| formula | symmetry | case | method | remark | result |
|---|---|---|---|---|---|
| Cu<sub>3</sub>VTe<sub>3</sub>Se | R3m | holes | r²SCAN+SOC | The undoped crystal's own electrons and holes change the coefficient by 10 μV/K or more up to 10¹⁸ per cm³ at 600 K and up to 10¹⁹ at 900 K, and the second set's often at heavier doping and lower temperature too. Those values hang on the gap, and on giving electrons and holes the same relaxation time. r2SCAN usually makes a gap too narrow. HSE06 gives these bands a gap of 1.03 eV | absolute Seebeck coefficient S(T = 600 K) at doping level N = 1e+18 cm⁻³ 454 μV/K; absolute Seebeck coefficient S(T = 600 K) at doping level N = 1e+19 cm⁻³ 313 μV/K; absolute Seebeck coefficient S(T = 600 K) at doping level N = 1e+20 cm⁻³ 162 μV/K; absolute Seebeck coefficient S(T = 600 K) at doping level N = 1e+21 cm⁻³ 87 μV/K |
| SrMgF4 | Cmc21 | - | r2SCAN | - | maximum energy harvesting figure of merit 22.0 GPa |
| GaTaO<sub>4</sub> | C2/m | - | r2SCAN | - | r.m.s. amplitude of vibration of gallium parallel to the a axis at 298 K 0.073 angstrom; r.m.s. amplitude of vibration of gallium parallel to the b axis at 298 K 0.075 angstrom; rms displacement of Ga along c at 298 K 0.068 angstrom; r.m.s. amplitude of vibration of tantalum parallel to the a axis at 298 K 0.067 angstrom; r.m.s. amplitude of vibration of tantalum parallel to the b axis at 298 K 0.053 angstrom; rms displacement of Ta along c at 298 K 0.060 angstrom |
| ErAgGe | P-62m | - | r²SCAN+SOC | The undoped crystal's own electrons and holes change the coefficient by 10 μV/K or more up to 10²⁰ per cm³ at 300 K, up to 10²¹ at 600 K and up to 10²¹ at 900 K, and the second set's often at heavier doping and lower temperature too. Those values, of which some even have their sign reversed, hang on the overlap, and on giving electrons and holes the same relaxation time. r2SCAN can close a real gap. In the DFT code and without spin-orbit coupling, HSE06 gives these bands no gap | σ<sub>a</sub>/τ (undoped, 300 K) 16 ×10¹⁸ per Ω m s; σ<sub>a</sub>/τ (undoped, 600 K) 19 ×10¹⁸ per Ω m s; σ<sub>a</sub>/τ (undoped, 900 K) 23 ×10¹⁸ per Ω m s; conductivity-to-relaxation-time ratio (undoped, c direction, 300 K) 77 ×10¹⁸ per Ω m s; conductivity-to-relaxation-time ratio (undoped, c direction, 600 K) 82 ×10¹⁸ per Ω m s; conductivity-to-relaxation-time ratio (undoped, c direction, 900 K) 89 ×10¹⁸ per Ω m s |
| GePS | Pnna | - | r²SCAN+rVV10 | - | vibrational free energy at 50 K 45 meV/atom; vibrational free energy at 100 K 42 meV/atom; vibrational free energy at 200 K 28 meV/atom; vibrational free energy at 298 K 4 meV/atom; vibrational free energy at 600 K -108 meV/atom; vibrational free energy at 1000 K -315 meV/atom |
| BiAsTe<sub>3</sub> | P2<sub>1</sub>/m | n-type conduction | HSE06+SOC | - | peak thermoelectric power factor per relaxation time at 300 K 11 ×10¹⁰ W/(m K² s); peak thermoelectric power factor per relaxation time at 600 K 20 ×10¹⁰ W/(m K² s); peak thermoelectric power factor per relaxation time at 900 K 26 ×10¹⁰ W/(m K² s) |
| Al<sub>2</sub>CS | I-42d | holes | r²SCAN+SOC | - | absolute Seebeck coefficient S(T = 900 K) at doping level N = 1e+18 cm⁻³ 799 μV/K; absolute Seebeck coefficient S(T = 900 K) at doping level N = 1e+19 cm⁻³ 601 μV/K; absolute Seebeck coefficient S(T = 900 K) at doping level N = 1e+20 cm⁻³ 404 μV/K; absolute Seebeck coefficient S(T = 900 K) at doping level N = 1e+21 cm⁻³ 215 μV/K |
| YCuAl | P-62m | - | r2SCAN | - | superconducting gap parameter Δ 0.064 meV; London penetration depth λ<sub>L</sub> 60 nm; ξ 980 nm; γ (with electron-phonon mass enhancement) 6.3 mJ/(K² mol of formula units); N_↑(E<sub>F</sub>) + N_↓(E<sub>F</sub>) 0.62 per eV per atom; free-carrier plasma frequency 3.9 eV |
| Ba<sub>3</sub>SrSb<sub>2</sub>O<sub>9</sub> | P-1 | holes | r²SCAN+SOC | The holes are so heavy that they may hop rather than move in bands, which the calculation assumes | absolute Seebeck coefficient S(T = 300 K) at doping level N = 1e+18 cm⁻³ 726 μV/K; absolute Seebeck coefficient S(T = 300 K) at doping level N = 1e+19 cm⁻³ 528 μV/K; absolute Seebeck coefficient S(T = 300 K) at doping level N = 1e+20 cm⁻³ 331 μV/K; absolute Seebeck coefficient S(T = 300 K) at doping level N = 1e+21 cm⁻³ 139 μV/K |
| CaSF | Cmce | 300 K | r2SCAN | - | phonon thermal conductivity in the a direction inside one 100 nm grain 2.1 W/(m·K); b-axis κ<sub>ph</sub> within one 100 nm crystallite 3.6 W/(m·K); c-axis lattice thermal conductivity of a single 100 nm grain 3.5 W/(m·K) |
| Zn2Ge2As3P | C2 | - | r²SCAN+SOC | The undoped crystal's own electrons and holes change the coefficient by 10 μV/K or more up to 10¹⁸ per cm³ at 900 K, and the second set's often at heavier doping and lower temperature too. Those values hang on the gap, and on giving electrons and holes the same relaxation time. r2SCAN usually makes a gap too narrow. HSE06 gives these bands a gap of 1.30 eV | σ/τ (undoped, best-conducting axis, 600 K) 0.00079 ×10¹⁸ per Ω m s; σ/τ (undoped, best-conducting axis, 900 K) 0.031 ×10¹⁸ per Ω m s; second-largest eigenvalue of the σ/τ tensor at zero doping and 600 K 0.00074 ×10¹⁸ per Ω m s; second-largest eigenvalue of the σ/τ tensor at zero doping and 900 K 0.030 ×10¹⁸ per Ω m s; σ/τ (no doping, third principal direction, T = 600 K) 0.00074 ×10¹⁸ per Ω m s; σ/τ (no doping, third principal direction, T = 900 K) 0.030 ×10¹⁸ per Ω m s |
| Ba<sub>3</sub>GeO<sub>5</sub> | P4/ncc | 300 K | r2SCAN | - | median mean free path (MFP) of heat-conducting phonons 7.0 nm; median group speed of heat-conducting phonon modes 2.1 km s⁻¹; median lifetime of the phonons responsible for heat conduction 3.2 ps |